Simulation summary

Calculations on Ti39S40 [Cm] with DFT-PBEsol yield a net magnetic moment μ of 0.00 μB per atom. Calculations on LiGeSeS [C2/m, No. 12] with r2SCAN+D4 yield a bulk modulus of 27 GPa. Calculations on lithium magnesium nickel oxide (Li2MgNi3O8) [P63mc, No. 186] with DFT-r2SCAN yield a theoretical density of 4.42 g cm⁻³, a decomposition energy ΔEd (compound minus competing phases) of 54 meV atom⁻¹ and an atomization energy per atom of 4.50 eV/atom. With an optimally tuned hybrid with spin-orbit coupling, we obtain for MoB2S4 [P-6, No. 174] a calculated band gap of 2.39 eV. With r2SCAN+rVV10, we obtain for the (310) surface of La4Si3 [I-43d] a surface energy per unit area of 1.19 J/m2. Calculations on HfGeTe [P4/nmm, No. 129] with r2SCAN+rVV10 yield a bulk modulus of 101 GPa. Calculations on the (01-11) surface plane of Y2TeO6 [P321, No. 150] with DFT-r2SCAN yield a surface energy per unit area of 1.37 J/m2. Calculations on the (001) surface plane of zirconium iron ruthenium germanide (Zr4Fe3RuGe4) [P-42m, No. 111] with DFT-r2SCAN yield a surface energy per unit area of 1.70 J/m2.